| crystal | case | method | remark | Zn 2p3/2 XPS binding energy referred to the vacuum level of the surface before adsorption and calibrated to a single measured peak [eV] |
|---|---|---|---|---|
| amorphous InGaZnO4 with 6.9 OH per nm² | surface Zn atom (bonded to 4 O, and to O of the adsorbate; 2.5 Å below the adsorbate-free surface's top heavy atom) beside reacted CO (turned into CHO2 (with OH from the slab, on In and Zn)), coverage 0.86 per nm² | PBEsol ΔSCF on r2SCAN+rVV10 geometries | its lab check passed, but had no case like this; one small patch, and a learned potential made the glass; the surface is metastable, as it has a lower form; its calibration, in a metal, may not carry over; other products may be lower | 1025.84 |
| bare wurtzite ZnO(10-10) | surface Zn atom (bonded to 3 O, and to O of the adsorbate; 0.1 Å above the adsorbate-free surface's top heavy atom; one of 2 alike) beside the adsorbed product of the step MoO2Cl* → MoO2* + Cl* (earlier: MoO2Cl2 dissociates at its bond to Cl), coverage 0.75 per nm² | PBEsol ΔSCF on r2SCAN+rVV10 geometries | its lab check passed, but had no case like this; its calibration, in a metal, may not carry over; the product may have lower forms | 1025.99 |